Computed values

When Zn substituting for In in Pd4In3Al (R3) (1 in 12) is calculated with DFT-HSE06, the D(E) averaged from about 0.4 eV below to about 0.4 eV above E_F is 0.291 states/eV per atom.
When the (100) surface of Ti2WSi2 (P4/mbm) (9.7 Å film) is calculated with DFT-r2SCAN, the mean nearest-neighbour distance is 2.483 Å, the slab thickness between the outermost nuclei is 8.475 Å and the minimum atomic pair distance r_min is 2.368 Å.
We ran BEEF-vdW on Ru substituting for Ge in In2Ge2O7 (Fd-3m) (1 in 8) and found that its total spin magnetic moment of the cell is 1.999 Bohr magnetons.
When a (11-20) thin film of KZnP (roughly 10 angstroms thick, using the ordered phase's crystallographic axes) is calculated with DFT-r2SCAN, the calculated minimum vertical band gap is 1.377 eV.